Calculated properties

formula & space group & observed & functional & calculated band gap [eV] \\
\hline
BiYO₂Br₂ & P2₁/m, no. 11 & - & HSE & 4.6 \\
Ba3V2O8 & R-3m & optical gap = 4.0 eV (rhombohedral, fundamental absorption boundary, optical absorption) & DD-r2SCANH with spin-orbit coupling & 6.7 \\
chalcopyrite lithium gallium telluride & - & band gap = 2.31 eV (chalcopyrite) & HSE & 2.5 \\
AuCu₆Rh & Cmcm, no. 63 & - & r²SCAN & 0.0 \\